Simulation summary

wurtzite Al0.75Sc0.25N alloyed with Zn and Ti at 8.33% and 8.33% of the cation sites, respectively, zero external stress, random alloy modelled by one Al28Sc12Ti4Zn4N48 SQS by DFT (PBEsol) (remark: not checked against measurements) => a lattice parameter 3.261 Å, c-axis lattice constant 4.985 Å
polar orthorhombic (Pca21) HfO2 with Ti on 6.25% of the cation sites, (001) film, in-plane biaxial strain 0%, a single quasi-random Hf30Ti2O64 configuration by DFT-LDA (remark: not checked against measurements) => a lattice parameter 5.170 Å, cell parameter b 4.958 Å, c-axis lattice constant 4.982 Å
wurtzite GaN alloyed with Zn and Ti at 16.7% and 16.7% of the cation sites, respectively, (0001) film, in-plane biaxial strain -2%, a single quasi-random Ga32Zn8Ti8N48 configuration by DFT-LDA (remark: not checked against measurements) => a lattice parameter 3.117 Å, c-axis lattice constant 5.215 Å
Pd2Nb in Immm, No. 71 by r2SCAN meta-GGA => unit-cell parameter a 2.8291 Å, cell parameter along the b axis 3.928 Å, c lattice constant 8.4125 Å